DFT results

* otherwise hydrogen-saturated 2×1 silicon (001) surface, band of the bend of GeH bonded to Ge and two Si (2 modes per cell) at the reacting site after the step Ge2H6(g) → Ge2H5* + H* (at the two atoms of one dimer (bare Ge and bare Ge)), supercell cross-section 2.4 nm²: r²SCAN+rVV10 (remark: the product may have lower forms) lower end of the band's harmonic frequency range 557 cm^-1, upper end of the band's harmonic frequency range 571 cm^-1
* α-cristobalite SiO₂(101) with a single-silanol density of 4.9 nm⁻², band of the bend of OH bonded to Si (mixed with the Si-O stretch of OH bonded to Si; motion of the slab's own bonds; 4 modes per cell) at the reacting site before the step O-H* + RuCpEt(CO)2 → O-Ru(C5H5)(CO)2* + C2H6, supercell cross-section 1.6 nm²: r²SCAN+rVV10 (remark: such values missed their lab check in r2SCAN+rVV10) lower end of the band's harmonic frequency range 980 cm^-1, upper end of the band's harmonic frequency range 985 cm^-1